First-principles data

Compound & Symmetry & System & Functional & Remark & Result \\
\hline
InGaO3 & R32 & neutral Ga-on-In antisite, 40-atom cell, from the pure elements & DFT (PBE) & - & ΔE$_f$ -0.59 eV \\
ordered Ta$_{0.25}$Nb$_{0.75}$ & Fm-3m & - & DFT (PBE) & without LO-TO splitting & highest-frequency Γ mode without LO–TO splitting 204 1/cm \\
Au$_3$In (100) & I4/mmm & 4.1 Å film & DFT (PBEsol) & - & surface energy per unit area 0.95 J/m^2 \\
ordered SnS$_{1.5}$Se$_{0.5}$ & Pmc2$_1$ & - & PBE+D3(BJ) & - & atomic volume 23.4 Å3/atom \\
Ag$_3$In (100) & C2/m & 15.1 Å film & DFT (PBE) & - & E$_{vac}$ − E$_F$ 4.21 eV \\
In$_3$Sn & I4/mmm & - & MACE-MPA-0 (machine-learned potential) & - & atomic volume 27.3 Å3/atom \\
chalcopyrite AgGaS2 & I-42d & (110) surface, 8.2 Å film & r2SCAN meta-GGA & - & VBM depth below vacuum 6.20 eV \\
CoCu$_3$Al$_2$ & R-3m & - & PET-OMat-S (machine-learned potential) & without LO-TO splitting & highest-frequency Γ mode without LO–TO splitting 324 1/cm \\
khatyrkite (Al$_2$Cu) & - & Li substituting for Cu, 1 in 8 & rVV10 & - & density of states within about 0.4 eV of the Fermi energy 0.341 states/eV per atom \\
Ta3NbO10 & Pm & - & DFT (PBEsol) & - & calculated bandgap 2.76 eV \\
Ba2AlAs & Amm2 & - & DFT (PBE) & - & cell length a 4.341 Å; lattice parameter b 5.097 Å; cell parameter along the c axis 12.38 Å; mass per unit volume 4.564 g/cm³; mean NN distance 3.082 Å; minimum interatomic distance 2.680 Å \\
Hg2TeSe & P-4m2 & - & r2SCAN meta-GGA & - & atomic volume 32.6 Å3/atom \\